With r²SCAN+rVV10, we obtain for beta-SeO2 a Pugh's ratio B/G of 1.75, a v_l of 3.52 km s⁻¹, a shear sound velocity of 2.00 km s⁻¹, a mean acoustic wave velocity of 2.23 km s⁻¹, a Debye temperature (Θ_D) of 276 K and a κ_min of 0.72 W/m·K.
Calculations on C14H16FN5O3 [P-1, no. 2] with HSE06 yield a calculated band gap E_g of 3.25 eV.